DFT results

[PBEsol] α-cristobalite SiO2(101) with 4.9 single silanols per nm², band of the O-H stretch of weakly hydrogen-bonded OH bonded to Si (one mode per cell) at the reacting site before the step O-SiH2I* + H2O → O-SiH2(OH)* + HI (earlier: SiH2I2 binds at O-H and loses I as HI), 1.6 nm² cell (remark: such values missed their lab check in r2SCAN+rVV10): harm. freq. = 3508 cm-1